Simulation summary

At the LAK on r2SCAN geometries level, an In atom (bonded to 6 O at 2.08 to 2.53 Å) in a-InGaZnO$_4$ (cooling rate 270 K/ps) (quenched sample no. 2, free of defects) (remark: such values missed their lab check, which had only other elements; a learned potential made the glass) shows a quadrupole coupling C_Q of ¹¹⁵In of -227 MHz.